First-principles data

Crystal	Symmetry	Functional	Density of states within about 0.2 eV of the Fermi energy [states/eV per atom]	Spin polarisation in the vicinity of the Fermi level [%]	max. atomic spin moment ms [Bohr magnetons]
BaYCrNiO5	P4mm	r²SCAN	0.415	62.78	2.631